Calculated properties

Sn2Au2CuMn3 (#38), +2% uniaxial strain along [100] / rSCAN / net moment: 1.46 μB/atom
AlGa2P2As (#156), -1% uniaxial strain along [1-100] / DFT (PBEsol) / mean transverse strain: 0.240 %
GaInSSe (#160), +3% uniaxial strain along [11-20], other dimensions held / DFT-LDA / theoretical smallest direct gap: 0.397 eV
WRuO5 (#38) / DFT (r2SCAN) / energy of formation: -1.71 eV/atom
Ru3NbO8 (#65), +2% biaxial strain in the (100) plane, other dimensions held / GFN1-xTB (tight binding) / energy relative to the unstrained cell: 9.277 meV/atom / mean in-plane stress, positive in tension: 6.560 GPa
BaPbNb2O6 (P4/mmm), P4/mmm order with 67% unlike pairs / SevenNet-0 (machine-learned potential) / energy relative to the Fm-3m order: 2.288 meV/atom
NiPtCoCu (#47) / DFT-LDA / energy of formation: 0.02 eV/atom
ZnMgO2 (#166) / DFT (PBEsol) / lowest optical phonon at the zone centre (negative if imaginary): 165.1 cm⁻¹ / mean electronic relative permittivity: 4.030 / long-wavelength refractive index (mean over directions): 2.007 / birefringence (extraordinary less ordinary index): -0.018
AlN, at 3 GPa / DFT (PBE) / static permittivity: 8.7; vs experimental value: AlN (wurtzite, P63mc) at ambient pressure: static permittivity 8.5 (approximate)
ZrSi2N4 (#160), +2.4% biaxial strain in the (0001) plane / HSE06@PBE / theoretical smallest direct gap: 3.579 eV
K3Cs3O2Br2 (#69) / DFT (PBE) / hole mass (harmonic mean over directions): 0.891 m_e
YPdZnAl (F-43m) / MACE-MPA-0 (machine-learned potential) / energy of formation: -0.61 eV/atom
Ti2ZrHfO8 (#47), -1% biaxial strain in the (001) plane / DFT (r2SCAN) (remark: doubtful) / mean electron mass: 1.06 m_e
VTiO4 (#31), +6.75% shear strain between [001] and [100] / PET-OMat-S (machine-learned potential) / energy relative to the unstrained cell: 10.98 meV/atom / shear stress: 3.088 GPa
WCrO6 (Fm-3m) / CHGNet 0.3.0 (machine-learned potential) (remark: without LO-TO splitting) / top optical phonon: 828 cm-1
thortveitite-type Mg2P2O7, -0.8% biaxial strain in the (001) plane / PBE0@PBE / theoretical band gap: 8.35 eV